| formula | symmetry | case | method | remark | formation energy [eV per atom] | measured |
|---|---|---|---|---|---|---|
| InGaP<sub>2</sub> (indium gallium phosphide) | Cm, monoclinic | - | r²SCAN | - | -0.28 | - |
| orthorhombic GeS | Pnma | - | LDA | doubtful: it includes the strain energy of another functional's geometry | -0.35 | formation enthalpy -69 kJ/mol, or -0.358 eV/atom (orthorhombic) |
| SrSnP (strontium tin phosphide) | P4/nmm, tetragonal | - | r²SCAN | doubtful: it includes the strain energy of another functional's geometry | -0.86 | - |
| C<sub>3</sub>Hf<sub>2</sub>N<sub>3</sub>Nb<sub>2</sub>Zr<sub>2</sub> | Pm, monoclinic | - | r²SCAN+rVV10 | doubtful: it includes the strain energy of another functional's geometry | -1.45 | - |
| Fe5PtNi4 | P4/mmm | - | PET-OMat-S (machine-learned potential) | - | -0.07 | - |
| In<sub>2</sub>GaAlSb<sub>4</sub> (indium gallium aluminum antimonide) | R3m, rhombohedral | - | revPBE | doubtful: it includes the strain energy of another functional's geometry | -0.15 | - |
| intermetallic CoNi<sub>2</sub>Cu<sub>3</sub> | P3m1, trigonal | - | BLYP | doubtful: it includes the strain energy of another functional's geometry | 0.10 | - |
| Hf<sub>3</sub>S<sub>5</sub>Se | R3, rhombohedral | ultrathin sheet, 1L nanosheet | GGA-PBEsol | doubtful: it includes the strain energy of another functional's geometry | -1.55 | - |
| CrAuS2 | R-3m, no. 166 | - | PET-OMat-S (machine-learned potential) | - | -0.53 | - |
| Li<sub>2</sub>PtH<sub>4</sub> (lithium platinum hydride) | I4/mmm, tetragonal | - | GGA-PBE | - | -0.42 | - |
| HfZr<sub>2</sub>N<sub>3</sub> (hafnium zirconium nitride) | Immm, orthorhombic | - | GGA-PBEsol | - | -1.98 | - |
| Ge<sub>2</sub>Si<sub>3</sub>Sn | P3m1, trigonal | - | PET-OMAD-S (machine-learned potential) | - | 0.08 | - |
| Sn3S5Se | Cm | - | PBE+D3(BJ) | - | -0.50 | - |
| GeO<sub>4</sub>Si | C222<sub>1</sub>, orthorhombic | - | GGA-PBE | doubtful: it includes the strain energy of another functional's geometry | -2.09 | - |
| Mg<sub>2</sub>O<sub>12</sub>PbS<sub>3</sub> | P6<sub>3</sub>/m, hexagonal | - | LDA | doubtful: it includes the strain energy of another functional's geometry | -2.06 | - |
| Cs<sub>2</sub>Se<sub>3</sub>Si | C2/m, monoclinic | - | GGA-PBE | doubtful: it includes the strain energy of another functional's geometry | -1.01 | - |